Calculated properties

[PET-OMAD-S (machine-learned potential)] ordered W0.5Mo0.5P1.25As0.75 (Cm): shear modulus (Hill average) = 103.8 GPa, Young's modulus (Hill average) = 259.2 GPa, Poisson's ratio (Hill average) = 0.249, longitudinal speed of sound in a polycrystal = 6.047 km/s, transverse speed of sound in a polycrystal = 3.497 km/s, elastic Debye temperature = 465.4 K
[r²SCAN] InGa2BSb4 (R3m), 2 GPa: change in volume = -3.301 %
[r²SCAN] Sc4Pt3Zn (P4/mmm), under biaxial strain of +0.8% in the (001) plane (remark: doubtful): energy relative to the unstrained cell = 1.624 meV/atom
[DD-RSH-CAM] Pb2STe (I-42d): calculated smallest direct gap = 1.165 eV
[r²SCAN] Mg4Pd3Cd (R-3m): density of states within about 0.2 eV of the Fermi level = 0.344 states/eV per atom, shear modulus (Hill average) = 31.03 GPa, Young's modulus (Hill average) = 83.26 GPa, elastic constant C11 = 148.9 GPa, elastic constant C12 = 66.51 GPa, elastic constant C13 = 49.49 GPa
[MS-B86bl] ordered AgNbSe0.5S2.5 (Cm): density of states within about 0.2 eV of the Fermi level = 0.046 states/eV per atom
[PBEsol] Mg2SnTe4 (I-42m): lowest optical phonon at the zone centre (negative if imaginary) = 46.23 cm⁻¹
[WC] Ir2NiCuAl6 (Amm2), 10 GPa: calculated band gap = 0.00 eV
[PBEsol] CoNi3Cu2 (P-3m1): elastic constant C13 = 116.2 GPa, elastic constant C33 = 375.9 GPa, elastic constant C44 = 73.96 GPa, largest spin moment on one atom = 1.702 μB, Poisson's ratio (Hill average) = 0.311, longitudinal speed of sound in a polycrystal = 5.903 km/s
[r2SCAN+D3(BJ)] lutetium sesquisulfide (Lu2S3) (Pnma), cell parameters taken from Sb2S3: onset of strong absorption (10 per μm) = 3.012 eV, reflectance at 589 nm = 23.71 %, refractive index at 589 nm = 2.898, refractive index at 193 nm = 2.120, extinction coefficient at 193 nm = 1.926
[PBEsol+DMFT] MnMoCo6Ga4 (I4/mmm): largest lasting moment of a d shell in the paramagnet = 3.305 μB, largest instantaneous moment of a d shell = 3.521 μB
[r²SCAN] CuCoP2O7 (C2), 4 GPa: largest spin moment on one atom = 2.728 μB